r2SCAN run on Ru (P6_3/mmc), F(off-centre, vacant Ru site)–S(Ru site) pair, 3.62 Å pair in a 96-site cell, parent sites 3.79 Å apart, no host atom common to both first shells, F–Ru coordination number 3 (remark: this method missed its lab check on indium's pairs in Cu and Ag; may include binding to the vacancy beside F; the interaction reaches far, so further shells and periodic images may matter) finished: binding energy (positive if they attract) = 0.261 eV
r2SCAN run on Mo (Im-3m), Ti_Mo–P_Mo defect pair, 108-site supercell, 5.22 Å apart on lattice sites 5.23 Å apart, no shared host neighbours (remark: this method missed its lab check on indium's pairs in Cu and Ag) finished: binding energy (positive if they attract) = -0.001 eV
RPBE on rescaled r2SCAN geometries run on Cu (Fm-3m), substitutional-interstitial Ni-C pair (Ni on the Cu site), 108-site cell, d_pair = 3.13 Å, 3 host neighbors in common, CN(C–Cu) = 6 (remark: not checked against measurements; may not be converged with the k-mesh) finished: binding energy (positive if they attract) = -0.042 eV